Calculated properties

H-covered Si(111) with one adatom bound to each topmost Si, etch step (*Si)SiH(OH)2 + HCl(g) → *SiH + SiHCl(OH)2(g) (HCl breaking the last Si-Si back bond), supercell cross-section 1.15 nm² by r2SCAN+rVV10 -> new Si-H bond length in the product 1.50 Å